1. CoScC (space group P42/mmc), spins alternating (001) planes: WC (remark: doubtful: it includes the strain energy of another functional's geometry) energy relative to the ferromagnetically initialized state 3.06 meV per Co atom
2. In2Pd2AgNi (space group P3m1): WC cell volume per atom 16.1 Å³ per atom
3. CdGaAlSe2TeS (space group P1): GW (G0W0@r²SCAN) calculated energy gap 2.72 eV
4. C4H21NO6 (space group P21/m), at 2 GPa: TASK (remark: doubtful) directionally averaged hole effective mass (harmonic mean) 4.501 m0
5. KNaBeGeCl6 (space group R3), +1% biaxial strain in the (0001) plane: DD-r²SCANH calculated energy gap 7.14 eV
6. AgRu3Ti8 (space group P4/mmm): HSE06 DOS within ~0.4 eV of EF 0.594 states/eV per atom, VRH shear modulus G 84.89 GPa, E_Hill 215.8 GPa, stiffness matrix element C11 331.0 GPa, stiffness matrix element C12 76.54 GPa, stiffness matrix element C13 101.5 GPa
7. HgSn2PbSe4 (space group Imma), Imma order with 62% unlike pairs: SCAN (remark: doubtful: it includes the strain energy of another functional's geometry) E − E(P2/m ordering) -0.071 meV atom⁻¹
8. GaHgTe2 (space group I4/mcm): PBEsol DOS within ~0.2 eV of EF 0.455 states/eV per atom
9. Cs2BaSrTe2F2 (space group P4mm), at 3 GPa: evGW0@PBEsol calculated energy gap 2.48 eV
10. CO2 (space group Pbcn): vdW-DF3-opt2 calculated lowest direct band-gap energy E_dir 6.383 eV
11. TaTiSTe3 (space group P3m1): rVV10 cell volume per atom 26.0 Å³ per atom
12. BaCu2O3 (space group Cmmm), +0.5% biaxial strain in the (001) plane: r2SCAN longest Ba bond length in the first coordination shell 2.808 Å, ε⊥ (normal to the (001) plane) -0.442 %
13. BiSr3O6 (space group R-3), +1% uniaxial strain along [0001]: OFR2 (remark: doubtful: the average over energy may be far from the value at the Fermi level itself, and can even change the other way) DOS within ~0.2 eV of EF 1.195 states/eV per atom
14. AlN (space group R3m): MVS average electron effective mass 0.46 m0
15. MgB2GeN4 (space group I-42m): r2SCAN bulk elastic modulus 252 GPa
16. PdFe3 (space group P2/m): PBEsol+DMFT maximum long-time d-shell magnetic moment in the paramagnetic phase 2.288 μ_B, instantaneous d-shell moment (maximum over sites) 2.622 μ_B
17. FeMg5S6 (space group C2/m): r2SCAN average distance from the Fe site to its 6 nearest neighbors 2.553 Å
18. MoBaS4 (space group I41/a): LAK average electron effective mass 1.21 m0
19. Ga2CuV (space group P4/mmm): HSE06 (remark: doubtful: it includes the strain energy of another functional's geometry) E_form -0.24 eV per atom
20. C10H8Br2F2N2Pt (space group P-1), at 0.5 GPa: HSEsol calculated energy gap 3.33 eV
21. ScSb3Se4Te2, isolated sheet, +1% uniaxial strain in its plane, at right angles to a shortest lattice vector: HSE06 (remark: doubtful) electron affinity χ 4.66 eV
22. SbO2IF8 (space group P21/c), at 8 GPa: HSE06+D3(BJ) lowest optical-branch frequency at the BZ center (negative for an imaginary mode) 68.14 cm⁻¹
23. Ga5IrZr (space group P4/mmm), +2% biaxial strain in the (001) plane, other dimensions held: MACE-MPA-0 (machine-learned potential) E_strain 9.908 meV atom⁻¹, average in-plane normal stress (+ tensile, − compressive) 4.313 GPa
24. Ag2SrS2 (space group I41/amd), -0.75% uniaxial strain along [100]: PBEsol average electron effective mass 0.23 m0
25. Pb3Zn2S2Te3 (space group Cm): r2SCAN calculated lowest direct band-gap energy E_dir 0.945 eV
26. Nb2BiTe3 (space group P-3m1): SCAN+rVV10 DOS within ~0.4 eV of EF 0.804 states/eV per atom
27. Al3NO7 (space group R3m): HSE06 cell volume per atom 10.3 Å³ per atom
28. VCsI6 (space group F-43m): PET-OMat-S (machine-learned potential) stiffness matrix element C11 4.94 GPa, stiffness matrix element C12 4.38 GPa, stiffness matrix element C44 -4.64 GPa
29. SrIrNi (space group Imma), -0.8% uniaxial strain along [100]: r2SCAN longest Ni bond length in the first coordination shell 2.694 Å, average transverse strain 0.319 %
30. Tl4AsP3S8Se8 (space group C2), on the lattice of In4AsP3S8Se8: r2SCAN mean nearest-neighbor separation 2.217 Å, average distance from the Tl site to its 4 nearest neighbors 2.643 Å
31. Al2Cr5CN2 (space group R-3m), on the lattice of Ti5Al2CN2: r2SCAN mean nearest-neighbor separation 2.222 Å, mean first-shell distance at the Cr site 2.093 Å
32. Ta3BaO8 (space group C2/m): PBEsol cell volume per atom 17.4 Å³ per atom